- ordered Ga₀.₇₅Al₀.₂₅P₀.₂₅As₀.₇₅ (space group P3m1): HSE06 hybrid DFT calculated smallest direct gap 1.630 eV
- rhombohedral Sb2Te3 (space group R-3m), Cr substituting for Sb, 1 in 14: r2SCAN+D3(BJ) substitution energy -0.65 eV
- Ba2Se3 (space group Cmc21), (010) surface, 4.4 Å film: HSE12 calculated band gap 3.17 eV
- CdMg₂N₂ (space group I4/mmm), (110) face, d_slab = 8.8 Å: HSE03 (remark: doubtful: this k-mesh is coarse for a metal) electron affinity 3.43 eV
- AgAl₅ (space group P3̄m1), (101̄0) face, d_slab = 7.4 Å: r2SCAN+SOC work function 4.25 eV
- L12 InNi₃, Mn_{Ni}, x_Mn = 16.7%: DFT (PBEsol) density of states within about 0.4 eV of the Fermi level 0.744 states/eV per atom, spin polarisation near the Fermi level -35.11 %, net spin moment of the cell 4.931 μB, largest spin moment on one atom 3.568 μB
- Sr4PSbI2 (space group P2/m): DFT (PBEsol) energy of formation -1.45 eV/atom
- ZnGa4Al5 (space group P2/m), (110) surface, 8.1 Å film: r2SCAN meta-GGA (remark: doubtful) density of states within about 0.2 eV of the Fermi level 0.378 states/eV per atom
- r-Al₂Ti, Co_{Ti}, 1 out of 8: r2SCAN meta-GGA density of states within about 0.4 eV of the Fermi level 0.450 states/eV per atom, spin polarisation near the Fermi level -6.52 %, net spin moment of the cell 1.372 μB, largest spin moment on one atom 1.134 μB
- Ga7CuTe9 (space group P1), middle pair: DFT (PBEsol) calculated widest gap near the Fermi level 0.533 eV, calculated gap between filled and empty levels 0.533 eV
- wurtzite CuH, (112̄0) face, d_slab = 4.2 Å: DFT-LDA (remark: doubtful: it includes the strain energy of another functional's geometry) surface energy 0.85 J/m2
- FO₃ScSr₂ (space group P4/nmm), (100) face, d_slab = 10.1 Å: HSE06 hybrid DFT surface energy 0.80 J/m2
- delafossite CuGaO2 (space group R-3m), Rh substituting for Cu, 14.3% Rh: r2SCAN-L (remark: doubtful) net spin moment of the cell 0.122 μB, largest spin moment on one atom 0.086 μB
- LaYRu2Zn (space group Cm), Ti substituting for Y, 1 in 6: HISS density of states within about 0.4 eV of the Fermi level 0.436 states/eV per atom
- Ga₂MgTi (space group P4/mmm): HSE06 hybrid DFT density of states within about 0.4 eV of the Fermi level 0.302 states/eV per atom
- BrC₂CsN₂Ni (space group I4/mmm): r2SCAN+rVV10 largest spin moment on one atom 1.614 μB